Calculated properties

orthorhombic BaAg$_{2}$SnSe$_{4}$ (#23), (010)-oriented surface, 7.7 Å thick; r2SCAN+rVV10; valence band maximum below the vacuum level: 5.9 eV
cubic aluminum nitride (#225), (001)-oriented surface, 4.0 Å thick; PBE+D4; valence band maximum below the vacuum level: 5.1 eV [lab value: AlN (P63mc): ionisation energy 9.5 eV (air-exposed epitaxial film, unchanged after sputter and anneal, synchrotron ARUPS)]
trigonal ordered InAs$_{0.5}$Sb$_{0.5}$ (#156), (11$\bar{2}$0)-oriented surface, 9.0 Å thick; r2SCAN meta-GGA; valence band maximum below the vacuum level: 5.1 eV
SnO (Pmn21), sheet, 3 layers; optB88-vdW; valence band maximum below the vacuum level: 5.1 eV [lab value: SnO (P4/nmm): ionisation energy 4.65 eV (film, p-type, measured in air, photoelectron spectroscopy in air)]
monoclinic Ge$_{2}$ScSbTe$_{5}$ (#8), (010)-oriented surface, 11.9 Å thick; HSE06 hybrid DFT; valence band maximum below the vacuum level: 4.9 eV
trigonal SnSi$_{2}$Ge$_{3}$ (#156), (11$\bar{2}$0)-oriented surface, hydrogen-terminated film, 6.1 Å thick; DFT-LDA; valence band maximum below the vacuum level: 4.8 eV
γ-cuprous iodide, (110)-oriented surface, 19.0 Å thick; HSEsol; valence band maximum below the vacuum level: 5.7 eV [lab value: CuI (F-43m): ionisation energy 6 eV (photoemission threshold)]
beta-gallia, (100)-oriented surface, 6.0 Å thick; PW91; valence band maximum below the vacuum level: 7.1 eV
trigonal CdHgBe$_{2}$S$_{4}$ (#156), (11$\bar{2}$0)-oriented surface, 3.7 Å thick; DFT (PBEsol); valence band maximum below the vacuum level: 6.1 eV
MgZn$_{2}$S$_{3}$, thin film exposing the (010) face, ≈12-Å-thick layer, film plane {110} in the underlying cubic frame; r2SCAN meta-GGA; valence band maximum below the vacuum level: 6.2 eV
Al$_{3}$Ga$_{5}$Te$_{2}$Se$_{2}$S$_{4}$, 2D slab; DFT (PBE) (remark: doubtful); valence band maximum below the vacuum level: 5.5 eV
tetragonal germanium(IV) sulfide (#137), 2D slab, 4 monolayers; r2SCAN+D3(BJ); valence band maximum below the vacuum level: 5.9 eV
Sc2CSe (R3m), (11-20) surface, 5.7 Å film; DFT (PBE); valence band maximum below the vacuum level: 3.6 eV
tetragonal silicon dioxide (#141), (100)-oriented surface, 7.0 Å thick; r2SCAN+rVV10; valence band maximum below the vacuum level: 7.5 eV [lab value: SiO2 (amorphous): ionisation energy 9.4 eV]
α-quartz GeO2 (P3121), (0001) surface, 9.5 Å film; HSE06@PBE; valence band maximum below the vacuum level: 9.6 eV
B1 lead(II) telluride, (001)-oriented surface, 16.1 Å thick; HSEsol; valence band maximum below the vacuum level: 4.9 eV [lab value: PbTe (Fm-3m): ionisation energy 5 eV (sum of gap and electron affinity)]
monoclinic CsAg$_{3}$S$_{2}$ (#12), (100)-oriented surface, 7.3 Å thick; DFT (PBEsol); valence band maximum below the vacuum level: 4.1 eV
HfPtS$_{4}$, 2D slab; DFT (PBEsol); valence band maximum below the vacuum level: 6.1 eV
monoclinic ZrSn$_{2}$S$_{3}$Se$_{3}$ (#8), 2D slab, layer count 1; PBE0@PBE (remark: doubtful); valence band maximum below the vacuum level: 6.8 eV
orthorhombic ordered MoSe$_{1.5}$Te$_{0.5}$ (#26), 2D slab, layer count 1; DFT (PBE) (remark: doubtful); valence band maximum below the vacuum level: 4.9 eV
CuPt-ordered InGaSb2 (R3m), (11-20) surface, 4.5 Å film; HSE06 hybrid DFT; valence band maximum below the vacuum level: 5.2 eV
strontium telluride, thin film exposing the (001) face, t ≈ 13 Å, outermost Sr atoms replaced with Sn; LAK; valence band maximum below the vacuum level: 4.7 eV
CuPt-ordered Ga2PAs (R3m), (11-20) surface, 4.0 Å film; PBE+D3; valence band maximum below the vacuum level: 5.5 eV
InGaAs2 (P3m1), (11-20) surface, 6.2 Å film; DFT (PBEsol); valence band maximum below the vacuum level: 5.3 eV